Calculated properties

## cubic Co$_3$Ag (Pm$\bar{3}$m)
MACE-MPA-0 (machine-learned potential) results
remark: doubtful: the cell and its end members may not have kept one structure
mixing enthalpy (reference states: Ag and Co, both in space group Fm$\bar{3}$m): 367.7 meV atom⁻¹